DFT results

- MgO (magnesium oxide) [Fm-3m, no. 225], point defect Ge_Mg, charge +1, spin 1/2, about Oh symmetry: r²SCAN on HSE06 geometries (remark: this charge is never the stable one) net spin on all the Ge atoms 0.35 electrons, net spin on all the Mg atoms 0.05 electrons, net spin on all the O atoms 0.60 electrons